DFT results

Formula, Symmetry, System, Theory, Magnetization M [μB/atom]
Sr3NbFe2O9, P-3m1, -, DFT (PBEsol), 0.45
Ta4TiCrFe2, "P4/mmm, No. 123", -, DFT (PBEsol), 0.06
Na5CoSeO2, "P4/mmm, No. 123", -, DD-r2SCANH, 0.22
manganic fluoride (MnF3), "Pm-3m, No. 221", spins antiparallel between neighbouring (110) planes, r2SCAN meta-GGA, 0.00